Simulation summary

We ran r²SCAN on HSE06 geometries on interstitial B in 4H-SiC (P63mc) (4H polytype, charge 0, spin 1/2, about Cs symmetry, nucleus: Si with 4 C at 1.86 to 1.90 Å, 4.38 Å from the atom with the most spin, mean of 2 alike) (remark: this charge is never the stable one) and found that its Voronoi spin population of the atom is 0.009 electrons.
When Cl-atom loss on electron ionization of gaseous WFCl (products: WF⁺ + Cl + 2 e⁻) is calculated with r²SCAN-D4//ωB97X-D3(BJ) (remark: not checked against measurements; a ground state's spin is unsure), the E_th (thermochemical, 0 K) is 12.57 eV.